First-principles data

Task: estimate the PBEsol + Landauer transport result for C at the [1-10]-tilt Σ11 (332) symmetric grain boundary in fcc Cu (interstitial, 3.34 solute atoms per nm²) (remark: the same calculation in r2SCAN missed its lab check on pure metals' clean boundaries; may not be converged).
Answer: specific resistance added to the clean boundary's 0.182 fΩ m², specific resistance 0.364 fΩ m², mean electron reflection probability 29.0 % and Landauer conductance per area 0.7968 ×10¹⁵ S/m²

Task: estimate the r2SCAN + Landauer transport result for S at the symmetric tilt GB in hcp Ru with boundary plane (11-21) and tilt axis [1-100] (substituting for Ru, 2.39 solute atoms per nm²) (remark: this method missed its lab check on pure metals' clean boundaries; may not be converged).
Answer: specific resistance added to the clean boundary's 0.233 fΩ m², specific resistance 0.629 fΩ m², mean electron reflection probability 49.6 % and Landauer conductance per area 0.7894 ×10¹⁵ S/m²

Task: estimate the PBEsol + Landauer transport result for interstitial H at the (211) twin boundary in θ-CuAl2 (1.36 solute atoms per nm²) (remark: the same calculation in r2SCAN missed its lab check on pure metals' clean boundaries; may include another fault beside the boundary; may not be converged).
Answer: specific resistance added to the clean boundary's 0.045 fΩ m², specific resistance 0.912 fΩ m², mean electron reflection probability 47.4 % and Landauer conductance per area 0.5192 ×10¹⁵ S/m²

Task: estimate the LAK + Landauer transport result for N at the Σ7(321)[-111] symmetric tilt GB in bcc Mo (interstitial, 5.38 solute atoms per nm²) (remark: the same calculation in r2SCAN missed its lab check on pure metals' clean boundaries; the solute changed the boundary's structure; may not be converged).
Answer: specific resistance added to the clean boundary's 0.332 fΩ m², specific resistance 1.13 fΩ m², mean electron reflection probability 56.5 % and Landauer conductance per area 0.4989 ×10¹⁵ S/m²

Task: estimate the r2SCAN + Landauer transport result for P substituting for Al at the Σ3 (111)[1-10] symmetric tilt grain boundary in CsCl-type NiAl (3.52 solute atoms per nm²) (remark: this method missed its lab check on pure metals' clean boundaries; may not be converged).
Answer: specific resistance added to the clean boundary's 0.224 fΩ m², specific resistance 0.923 fΩ m², mean electron reflection probability 49.9 % and Landauer conductance per area 0.5411 ×10¹⁵ S/m²

Task: estimate the r2SCAN + Landauer transport result for C at the Σ75 (3 -4 0)/(2 -11 10) 52.2° asymmetric GB in CsCl-type RuAl (lowest arrangement found, 3.0 solute atoms per nm²) (remark: this method missed its lab check on pure metals' clean boundaries; the solute changed the boundary's structure).
Answer: specific resistance added to the clean boundary's 0.59 fΩ m², specific resistance 1.93 fΩ m², mean electron reflection probability (incident from the (3 -4 0) grain) 72.4 %, mean electron reflection probability (incident from the (2 -11 10) grain) 72.5 % and Landauer conductance per area 0.3752 ×10¹⁵ S/m²

Task: estimate the r2SCAN + Landauer transport result for Ag in the Σ = 5 (210) symmetric tilt boundary of fcc Rh, tilt axis [001] (substituting for Rh, 3.1 solute atoms per nm²) (remark: this method missed its lab check on pure metals' clean boundaries; may not be converged).
Answer: specific resistance added to the clean boundary's 0.102 fΩ m², specific resistance 0.411 fΩ m², mean electron reflection probability 49.2 % and Landauer conductance per area 1.197 ×10¹⁵ S/m²

Task: estimate the LAK + Landauer transport result for Mg substituting for Co at the Σ11 (113)[1-10] symmetric tilt grain boundary in fluorite CoSi2 (2.13 solute atoms per nm²) (remark: the same calculation in r2SCAN missed its lab check on pure metals' clean boundaries; may not be converged).
Answer: specific resistance added to the clean boundary's -0.31 fΩ m², specific resistance 1.75 fΩ m², mean electron reflection probability 58.3 % and Landauer conductance per area 0.3324 ×10¹⁵ S/m²